DFT results

* CaTe2O5 (P21/c, no. 14): DFT (r2SCAN) theoretical density 4.56 g/cm^3, decomposition energy (negative if stable) -15 meV atom⁻¹, atomisation energy per atom 4.36 eV per atom
* Ni2ZnGe (Fm-3m), (110) surface, slab: large: RPBE RPBE-calculated hydrogen adsorption energy ΔE_H* -0.25 eV, adsorption energy of CH3 calculated with the RPBE functional 1.26 eV, RPBE adsorption energy difference ΔE_H − ΔE_CH3 -1.50 eV
* LaNiZn (P-62m): r2SCAN, harmonic minimum optical phonon frequency at q = 0 (r2SCAN, imaginary given as negative) 56 cm⁻¹, highest zone-centre mode frequency from r²SCAN, neglecting LO–TO splitting 194 cm⁻¹, lowest r2SCAN vibrational frequency among modes that double the unit cell (negative for an imaginary mode) 35 cm⁻¹, largest-magnitude imaginary frequency in the r2SCAN phonon spectrum (shown as negative, 0 if none) 0 cm⁻¹, upper limit of the r2SCAN phonon spectrum 202 cm⁻¹, phonon DOS centroid (r2SCAN) 105 cm⁻¹
* Cu6BiO8 (Fm-3m, no. 225): DFT (r2SCAN) enthalpy of formation -0.8 eV per atom
* Sc3Ge2N4 (P-3m1): DFT (r2SCAN) total magnetic moment per atom 0.0 μB/atom
* CuYAs2(102) (P4/nmm, no. 129): RPBE RPBE-calculated hydrogen adsorption energy ΔE_H* -0.12 eV
* Ga2Sr5Ge(112) (I4/mcm, no. 140): DFT (r2SCAN) workfunction 2.3 eV
* Mg3AsN (P63/mmc, no. 194): DFT (r2SCAN) volume 15 Å³ per atom
* Ti2RbO4 (P-1, no. 2): DFT (r2SCAN) total magnetic moment per atom 0.0 μB/atom
* ZnRhSb(111) (F-43m, no. 216): RPBE RPBE-calculated oxygen adsorption energy ΔE_O* 1.44 eV, adsorption energy of CO calculated with the RPBE functional -1.19 eV, RPBE adsorption energy difference ΔE_O − ΔE_CO 2.63 eV
* In3Ta6C4 (P-3m1, no. 164): DFT (r2SCAN) total magnetic moment per atom 0.0 μB/atom
* Cs8H3S (R-3m, no. 166): DFT (r2SCAN) volume 58 Å³ per atom
* HfScLi2N3 (P21/m, no. 11): DFT (r2SCAN) enthalpy of formation -1.6 eV per atom
* Ta2MnBa3O9 (P-3m1, no. 164): DFT (r2SCAN) shear modulus μ 78 GPa, Young's modulus E 200 GPa
* Zn6HgO7 (R3, no. 146): r2SCAN+rVV10 volume 12 Å³ per atom
* PdF2 (Pa-3), (100) surface, slab: large: the study of adsorption in HSE06 (starting from r2SCAN's structures) energy of adsorption of CO from the Heyd–Scuseria–Ernzerhof (HSE06) functional -1.15 eV
* Zn2Be (I4/mcm, no. 140): DFT (r2SCAN) theoretical density 6.21 g/cm^3, decomposition energy (negative if stable) 124 meV atom⁻¹, atomisation energy per atom 2.12 eV per atom, density of states at the Fermi energy 0.24 per eV per atom
* Al4MgB2O10 (P21/c, no. 14): DFT (r2SCAN) theoretical density 3.70 g/cm^3, decomposition energy (negative if stable) 8 meV atom⁻¹, atomisation energy per atom 6.43 eV per atom
* Sn7AuSr8O24 (P-1, no. 2): r2SCANh maximum local magnetic moment 0.37 μ_B, magnetic polarization J 0.00 T, ferromagnetic stabilization energy relative to the lowest competing magnetic order -3 meV per magnetic atom
* MnGeTe2 (R-3m, no. 166): DFT (r2SCAN) shear modulus μ 32 GPa, Young's modulus E 80 GPa
* KH3SSe (Cm, no. 8): hybrid DFT (HSE06) total magnetic moment per atom 0.0 μB/atom
* Co2LaNaO5 (Pnma, no. 62): r2SCAN+U incompressibility 156 GPa
* Li2MgCl4 (Fd-3m), (110) surface: r2SCAN+rVV10 surface formation energy 0.4 J/m^2
* Dy2O3 (R-3m, no. 166): DFT (r2SCAN) enthalpy of formation -3.8 eV per atom; vs lab value: Dy2O3 (Ia-3): formation enthalpy -446.8 kcal/mol (298 K)